crystal  case  method  remark  result
amorphous Al2O3 with 7.2 OH per nm²  reaction MoF6 → MoF5* + F* at a full inhibitor layer of butylphosphonic acid (bound by BuPO3H2 + OH* → PC4H10O3* + H2O; 5.4 per nm²), less one molecule per cell,, 1.11 nm² cell, gas at 10 Pa  transition-state theory on rev-vdW-DF2//r2SCAN+rVV10  not checked against measurements; a higher saddle may lie on the way; an unconfirmed saddle; one patch of a glass that a learned potential made; the reference layer relaxed to a lower form; the slab has a lower form; with estimated vibrations  log10[k(400 °C)/s⁻¹] for the adsorbed precursor state reacting 1.6
pristine Ru(0001)  reaction [C5H14NSi]* + HfCpCl3 → Cl* + [C5H14NSi]Hf(C5H5)Cl2* (HfCpCl3 = trichloro(cyclopentadienyl)hafnium) at a full inhibitor layer of (dimethylamino)trimethylsilane (bound by SiMe3(NMe2) → SiC5H14N* + ½ H2; 1.9 per nm²), lateral cell area 1.57 nm², under 10 Pa of gas  transition-state theory on rev-vdW-DF2//r2SCAN+rVV10  not checked against measurements; an unconfirmed saddle; with estimated vibrations  log10[k(250 °C)/s⁻¹] for the adsorbed precursor state reacting -0.1